First-principles data

At the r2SCAN+rVV10 level, Mo on Pd(111) in pseudomorphic registry (1 monolayer) (remark: the slab's magnetism may be an artefact) shows a work function, φ of 5.49 eV, a d_min between first-ML atoms and substrate Pd of 2.68 Å, a net Bader charge per atom of the first layer of 0.29 e, an absolute value of the Hirshfeld-projected spin moment per atom, top layer of 0.02 Bohr magnetons and an εd − EF (top layer) of -0.21 eV.

At the r2SCAN meta-GGA level, an O atom (bonded to 1 Si at 1.67 Å and 2 Hf at 2.11 to 2.28 Å; bonded to the added Si; 2.0 Å into the monoclinic HfO2(010) from the electrode's outer plane) at Si on Ti's site (0.4 Å outside the electrode's outer plane) in a stack of metal-insulator-metal stack of monoclinic (010) HfO2 with (001) TiN electrodes and an additional oxygen dose of 3.7 × 10¹⁴ atoms/cm² (remark: one small model of the interface) shows a topological (Bader) charge of O in the ground state of -1.54 e and an electron gain on the core-hole atom in bands within about 1 eV of the Fermi level of 0.00.

According to rev-vdW-DF2, splitting of chemisorbed SiCl2I2 into adsorbed SiClI2 and a chlorine adatom on Si-terminated CoSi2(111) has a dTS(Cl-Si), breaking bond of 2.61 Å, a magnitude of the imaginary frequency at the transition state in the rigid-slab approximation of 117 cm⁻¹, a net Bader charge of the adsorbate at the transition state of -0.55 e and a ZPE correction to Ea,fwd of -0.05 eV.

According to rev-vdW-DF2//r2SCAN+rVV10, the reaction Hf(NMe2)4 → Hf(NMe2)3* + NMe2* (Hf(NMe2)4 = tetrakis(dimethylamido)hafnium) on hydroxylated m-ZrO2(-111) with 4.5 bridging OH/nm² (1.33 nm² cell) (remark: r2SCAN+rVV10 missed its lab check on barriers; includes a rearrangement of the surface) has an activation barrier from the adsorbed state of 1.18 eV.

According to harmonic transition-state theory on rev-vdW-DF2, the reaction Ti(NH2)I3* → Ti(NH)I3* + H* on N/Ti-terminated TiN(100) (remark: this method missed its lab check on barriers) has a lg(k_fwd/s⁻¹) at 200 °C of 0.9, a lg(k_fwd/s⁻¹) at 300 °C of 3.0, a lg(k_fwd/s⁻¹) at 400 °C of 4.5 and a log10 of the reverse reaction rate per site in s⁻¹ at unit coverages and 300 °C of 7.7.

At the ωB97X-D3(BJ) level, the gas-phase oxidative addition Rh(C2H4)Cp + H2O → RhH(C2H4)Cp(OH) shows a q(Rh) (Hirshfeld, product) of 0.41 e.

At the LAK on r2SCAN geometries level, an O atom (bonded to 1 In, 2 Ga and 1 Zn; 2.88 Å from the defect) at an O vacancy holding one H (charge +1; as H on metal; the missing O was bonded to 2 Ga and 1 Zn; nearest metals Zn at 2.0 Å, Ga at 2.5 Å, Ga at 3.3 Å, In at 3.6 Å and In at 3.7 Å) in low-density non-crystalline InGaZnO4 (mass density 4.75 g/cm³) (remark: such values missed their lab check; a learned potential made the glass; includes a lasting rearrangement of the glass) shows a ¹⁷O quadrupolar coupling constant C_Q of 1.09 MHz.

At the PBE0-D3(BJ)//ωB97X-D3(BJ) level, the gas-phase dissociative ionization e⁻ + Ge(dmamp)2 → Ge(dmamp) + dmamp⁺ (rearranged) + 2 e⁻ (dmamp: 1-dimethylamino-2-methyl-2-propoxo) (remark: not checked against measurements) shows a 0 K thermochemical threshold energy of 8.70 eV.

At the rev-vdW-DF2 level, the reaction N(CH3)3* + O* → CH3N(CH2)CH3* + OH* on Ru(0001) (remark: this method missed its lab check) shows an activation energy relative to the separately adsorbed reactants of 1.54 eV.

At the r2SCAN meta-GGA level, IrPdB (Fdd2) (r2SCAN structure, axes c < a < b) shows a ballistic-limit conductance per cross-sectional area, current crossing the (111) plane of 0.464 ×10¹⁵ S/m².

According to PBEsol with a finer k-mesh on r2SCAN+rVV10 geometries, a shorted ZrO2-based FeCAP (Pca21 phase, (001) orientation) with NiSi2(001) electrodes terminated by nickel (8 cation planes thick, fluorite-type NiSi2 strained to fit the film, abrupt single-domain model, polarization counted from cubic fluorite) (remark: the same calculation in r2SCAN+rVV10 missed its lab check; the electrode is strained by up to 5.8%; includes any change in the interface's bonding) has a switching-induced shift of the electron injection barrier (P away from minus toward the electrode) of -0.11 eV.

According to HSE06 hybrid DFT, O_i in sapphire (alumina) (in its lowest form at each charge) (remark: not checked against measurements) has a trap level Et − Ev (0/-2) of 4.27 eV, a pressure coefficient of the (0/-2) charge transition level with respect to the valence band edge of 12 meV/GPa and a d(EC − ET)/dp, 0/-2 level of 39 meV/GPa.